Simulation summary

Compound, Symmetry, System, Method, Remark, Energy ΔE above the bulk crystalline phase (T = 0 K) [eV/atom], Effective surface energy γ_eff at 0 K (excess energy per nominal area) [J/m2]
elemental rhodium (Rh), "Fm-3m, No. 225", "freestanding 1.33 nm (100) film, 7 monolayers", RPBE on rescaled r2SCAN geometries, not checked against measurements, 0.278, 2.10
iridium (Ir), "Fm-3m, No. 225", "free-standing [111] NW (diameter 0.92 nm), periodic cell containing 31 atoms", r²SCAN, "not checked against measurements; magnetic here, unlike the bulk, perhaps spuriously", 1.315, 3.39